Computed values

With GGA-PBE, we obtain for a (010)-oriented surface of TaNbSe3 (P21/m, #11) (6.9 Å thin film) a surface energy of 0.73 J/m^2. Calculations on the (10-10) surface of TaW2N3 (P-62c) (13.0 Å film) with GGA-PBE yield a surface energy of 2.09 J/m^2. With AM05, we obtain for the (100) surface of Ni2InSb (Pmn21) (7.6 Å film) a surface energy of 1.31 J/m^2. With LDA, we obtain for a (010)-oriented surface of marcasite-type OsP2 (Pnnm, #58) (11.8 Å thin film) (remark: doubtful: it includes the strain energy of another functional's geometry) a surface energy of 2.28 J/m^2.